Calculated properties

HISS+SOC predicts that a nanosheet of monoclinic ZrTeS$_{4}$ (No. 10) (2 layers thick) (remark: doubtful: the k-points may have missed a band edge, or a crossing of bands) has a CBM effective mass of 0.31 m0.
r²SCAN gives monoclinic Mg$_{3}$Pb$_{4}$Se$_{7}$ (magnesium lead selenide) (No. 12) a CBM effective mass of 0.24 m0.
r2SCAN+rVV10 gives monoclinic CaSb$_{2}$O$_{4}$ (No. 12) a CBM effective mass of 0.92 m0.
GGA-PBEsol predicts that Rb2Be8AsP5 (P2/m) has a CBM effective mass of 0.31 m0.
HSE gives rhombohedral MgPdO$_{3}$ (magnesium palladium oxide) (No. 148) a CBM effective mass of 1.67 m0.
HSE predicts that tetragonal Na$_{2}$HgSnSe$_{4}$ (sodium mercury tin selenide) (No. 82) has a CBM effective mass of 0.24 m0.
GGA-PBEsol predicts that tetragonal ordered ZnS$_{0.25}$Te$_{0.75}$ (No. 121) has a CBM effective mass of 0.11 m0.
DFT-LDA gives tetragonal Be$_{2}$CuGaS$_{4}$ (beryllium copper gallium sulfide) (No. 121) a CBM effective mass of 0.66 m0.
HSE predicts that cubic Fr$_{2}$NaInF$_{6}$ (francium sodium indium fluoride) (No. 225) has a CBM effective mass of 0.45 m0.
r2SCAN+rVV10 predicts that a nanosheet of rhombohedral Bi$_{2}$SSe$_{2}$ (No. 160) (2 layers thick) has a CBM effective mass of 0.14 m0.
r²SCAN predicts that SrO3 (Aea2) has a CBM effective mass of 1.26 m0.
r2SCAN+rVV10 gives monoclinic Sn$_{3}$Cl$_{8}$ (tin chloride) (No. 14) a CBM effective mass of 2.59 m0.